Q: What does LAK on r2SCAN geometries give for a Zn atom (bonded to 4 O; 3.40 Å from the defect) at an O vacancy holding one H (charge +1; as H on metal; the missing O was bonded to 4 Zn; nearest metals Zn at 1.9 Å, Zn at 2.0 Å, Zn at 2.2 Å, Zn at 2.3 Å and Zn at 2.7 Å) in amorphous In-Zn mixed oxide with a molar In-to-Zn ratio of 1:5 (remark: such values missed their lab check; a learned potential made the glass; the sign means little, as η is near 1)?
A: The quadrupole coupling C_Q of ⁶⁷Zn is 22.1 MHz.

Q: What does DFT-r2SCAN give for a Zn atom (bonded to 5 O; to 4 O without the defect; 2.95 Å from the defect) at an O vacancy holding two H (charge +2; as one H on metal and a hydroxyl; the missing O was bonded to 1 Ga and 3 Zn; nearest metals Ga at 1.7 Å, Zn at 2.1 Å, Zn at 2.1 Å, Zn at 2.3 Å and Zn at 3.4 Å) in amorphous Ga-Zn mixed oxide with a molar Ga-to-Zn ratio of 1:5 (remark: such values missed their lab check; a learned potential made the glass)?
A: The quadrupole coupling C_Q of ⁶⁷Zn is 22.4 MHz and the field-gradient asymmetry η is 0.65.

Q: What does LAK on r2SCAN geometries give for a Zn atom (bonded to 4 O; 3.95 Å from the defect) at interstitial H (charge -1; as H on metal; nearest metals Zn at 1.7 Å, Zn at 1.8 Å, Zn at 2.7 Å, Zn at 3.0 Å and Zn at 3.3 Å) in amorphous Ga-Zn oxide (Ga:Zn = 1:2) (remark: such values missed their lab check; a learned potential made the glass; usually not the lowest form at this charge; includes a lasting rearrangement of the glass)?
A: The quadrupole coupling C_Q of ⁶⁷Zn is -37.3 MHz.

Task: estimate the HSE06 on r2SCAN geometries result for a Zn atom (bonded to 4 O; 2.76 Å from the defect) at an O vacancy holding one H (charge -1; as H on metal; the missing O was bonded to 1 In and 3 Zn; nearest metals Zn at 1.9 Å, Zn at 2.0 Å, Zn at 2.1 Å, In at 2.2 Å and Zn at 3.1 Å) in amorphous In-Zn mixed oxide with a molar In-to-Zn ratio of 1:3 (remark: such values missed their lab check; a learned potential made the glass; it may ionize in a larger cell; metals trap two of the electrons, and in HSE06 such forms are almost never as stable as charge +1).
Answer: quadrupole coupling C_Q of ⁶⁷Zn -23.9 MHz